Calculated properties

compound  symmetry  system  method  theoretical band gap [eV]
Ga1 N6 Sc5  P-6m2  uniaxially strained by +3% along [0001]  GW (G₀W₀@PBEsol)  2.16
Bi1 Ga1 S3  -  isolated sheet  HSE06@PBE  2.50
Cd3 Se8 Sn5  Fmm2  -  DFT-PBE  0.00
Al1 In2 N5 Sc2  R3m  (0001) plane strained biaxially by +1.6%  DFT-PBEsol  0.99
Al2 Ga1 In1 N4  P3m1  uniaxially strained by +1% along [1-100]  GW (G₀W₀@PBEsol)  2.30
Ge3Si3N8  R3  -4.5% biaxial strain in the (0001) plane  PBE0@PBE  5.58
Sc2MgSnO6  P-6m2  -  PBEsol0  3.16
Al1 B1 N2  Cmm2  -  HSE06@PBE  3.51